DFT results

We ran hybrid DFT (HSE06) on GaNb in Cmcm (-1.5% biaxial (010) strain at constant perpendicular cell length) (remark: doubtful: the average over energy may be far from the value at the Fermi level itself, and can even change the other way) and found that its density of states within about 0.2 eV of the Fermi level is 0.187 states/eV per atom.
When MgRh2Si in P4/mmm is calculated with rSCAN, the density of states within about 0.2 eV of the Fermi level is 0.394 states/eV per atom and the mean Fermi velocity is 4.238 10⁵ m/s.